Computed values

Q: What does SevenNet-l3i5 (machine-learned potential) give for Co3Pd5Ni2 in P3m1?
A: The C44 is 50.51 GPa, the Poisson's ratio (Voigt–Reuss–Hill average) is 0.354, the isotropic aggregate V_P is 5.136 km/s, the transverse wave speed c_T in a polycrystalline solid is 2.444 km/s and the Debye temperature Θ_D from the average sound velocity is 344.6 K.

Task: estimate the PET-MAD-S 1.6+D3(BJ) (machine-learned potential) result for Al8Te2Se3S3 in P3m1.
Answer: C44 5.30 GPa and Poisson's ratio (Voigt–Reuss–Hill average) 0.297

Q: What does PBE+D3(BJ) give for antimony telluride in R-3m (at 4.5 GPa)?
A: The C44 is 66.62 GPa.

Task: estimate the MACE-MPA-0 (machine-learned potential) result for SnCSi6 in R3m.
Answer: C44 30.03 GPa, Poisson's ratio (Voigt–Reuss–Hill average) 0.328, Vickers hardness (empirical model) 4.310 GPa, isotropic aggregate V_P 5.830 km/s, transverse wave speed c_T in a polycrystalline solid 2.948 km/s and Debye temperature Θ_D from the average sound velocity 369.3 K

Q: What does PET-OMAD-S+D3(BJ) (machine-learned potential) give for GeSi4C5 in R3m?
A: The C44 is 143.4 GPa, the Poisson's ratio (Voigt–Reuss–Hill average) is 0.185, the Vickers hardness (empirical model) is 25.63 GPa, the isotropic aggregate V_P is 10.63 km/s, the transverse wave speed c_T in a polycrystalline solid is 6.607 km/s and the Debye temperature Θ_D from the average sound velocity is 991.2 K.

Task: estimate the PET-OMat-S (machine-learned potential) result for ZrWTe8 in P422.
Answer: C44 9.86 GPa

Task: estimate the EAM (force field) result for MgAg in P3m1.
Answer: C44 15.86 GPa, Poisson's ratio (Voigt–Reuss–Hill average) 0.355, isotropic aggregate V_P 3.939 km/s, transverse wave speed c_T in a polycrystalline solid 1.867 km/s and Debye temperature Θ_D from the average sound velocity 231.9 K

Task: estimate the LDA result for chalcopyrite cadmium tin arsenide in I-42d.
Answer: C44 36.37 GPa, Poisson's ratio (Voigt–Reuss–Hill average) 0.301, isotropic aggregate V_P 4.037 km/s, transverse wave speed c_T in a polycrystalline solid 2.155 km/s and Debye temperature Θ_D from the average sound velocity 238.5 K
As measured, CdSnAs2 (I-42d) has a transverse speed of sound of 2.06 km/s and a Debye temperature of 234 K (chalcopyrite, calorimetric, 0 K value, low-temperature specific heat).